Simulation summary

Task: estimate the B3LYP result for AlIn5P2As3Sb (Cm) (remark: doubtful: it includes the strain energy of another functional's geometry).
Answer: mixing enthalpy with respect to Cm In6P2As3Sb and Cm Al6P2As3Sb 16.59 meV/atom

Q: What does DFT-PBE give for monoclinic InAl5P2As3Sb (Cm, monoclinic) (remark: doubtful: it includes the strain energy of another functional's geometry)?
A: The mixing enthalpy with respect to Cm In6P2As3Sb and Cm Al6P2As3Sb is 17.05 meV/atom.

Q: What does SCAN give for monoclinic In2Al4P2As3Sb (Cm, monoclinic) (remark: doubtful: it includes the strain energy of another functional's geometry)?
A: The mixing enthalpy with respect to Cm In6P2As3Sb and Cm Al6P2As3Sb is 10.92 meV/atom.